Simulation summary

Task: estimate the rev-vdW-DF2 result for the reaction CH3CC* → CH2CC* + H* on Al-terminated D023-ZrAl3(110) (remark: not checked against measurements).
Answer: reaction energy (each species adsorbed separately) 0.10 eV

Q: What does RPBE//rev-vdW-DF2 give for the surface reaction CH2OH_ads → CH2_ads + OH_ads over Ir(100) (remark: not checked against measurements)?
A: The reaction energy (each species adsorbed separately) is -0.53 eV.

Q: What does RPBE//rev-vdW-DF2 give for the reaction N2H4* → NH2NH* + H* on Rh(111) precovered with 1.9 (Cp) per nm² (1.57 nm² cell) (remark: not checked against measurements)?
A: The reaction energy (each species adsorbed separately) is -0.05 eV.